Calculated properties

- bare W(110) against amorphous Si3N4 having 4.3 NH2 and 4.3 NH sites per nm², initial uptake of tetrakis(dimethylamido)hafnium after the inhibitor thiophene (100 Pa; a full layer wherever it stays), precursor partial pressure 10 Pa: transition-state theory on r2SCAN+rVV10 (no better than guessing on published processes) (remark: this method missed its lab check on sticking probabilities; first steps on ideal surfaces, not a film's selectivity; one patch of a glass that a learned potential made; the slab has a lower form; this approach missed its lab check on selectivity; uptake on W(110) is rough) log10[uptake rate on W(110) / uptake rate on Si3N4] at 150 °C -9.0, log10[uptake rate on W(110) / uptake rate on Si3N4] at 250 °C -7.7, log10[uptake rate on W(110) / uptake rate on Si3N4] at 350 °C -6.5